Calculated properties

[PBEsol] CoNi5 [P-62m]: V/N = 10.4 Å³/atom
[HSE06] AlCu2 [#139], lattice fixed to that of Ni2Al (remark: doubtful): bulk modulus = 206 GPa
[r2SCAN] TaCa3O6 [#12]: V/N = 13.7 Å³/atom
[PET-OMat-S (machine-learned potential)] SiSbTe3 [Cm], Cm order with 63% unlike pairs (remark: doubtful: it includes the strain energy of another functional's geometry): ΔE relative to the Cm ordered structure (33% unlike pairs) = -4.908 meV/atom
[PBEsol] VMo3WC5 [#38], under uniaxial strain of -1% in the [001] direction: DOS within ~0.2 eV of EF = 0.381 states/eV per atom, ΔE vs. the undeformed cell = 1.744 meV/atom, uniaxial normal stress (compression negative) = -4.999 GPa
[r2SCAN] AlGa3In2As6 [#21], +1.5% biaxial strain parallel to (001): calculated Eg^dir = 0.571 eV
[PET-OMat-S (machine-learned potential)] IrPu2 [#189] (remark: without LO-TO splitting): highest Γ-point phonon frequency = 115 cm^-1
[LDA] IrMnZrGe [#216]: calculated Eg^dir = 0.331 eV
[RPA@r2SCAN] ScPO4 [#63]: formation enthalpy = -3.09 eV/atom
[HSE06+D3(BJ)] C3H9IGe [P21/m]: calculated band gap Eg = 5.13 eV
[TM] Ni2TiHfSi2 [#160], -0.5% biaxial strain parallel to (0001): calculated Eg^dir = 1.010 eV
[MACE-MPA-0 (machine-learned potential)] Cd5Ir2Ba [#71]: V/N = 24.7 Å³/atom
[PBEsol] Al5CuNi2 [#44]: formation enthalpy = -0.26 eV/atom
[HSE06] TaIr [P4/nmm]: DOS within ~0.2 eV of EF = 0.624 states/eV per atom, average vF = 5.507 10⁵ m/s
[MACE-MPA-0 (machine-learned potential)] TaW4TiN6 [P-6m2] (remark: without LO-TO splitting): highest Γ-point phonon frequency = 514 cm^-1
[r2SCAN] FeKP [#129], at 1.5 GPa: mass density = 3.043 g/cm³, average nearest-neighbor distance ⟨dNN⟩ = 2.524 Å, ⟨d⟩ from the K site to its 18 NNs = 3.878 Å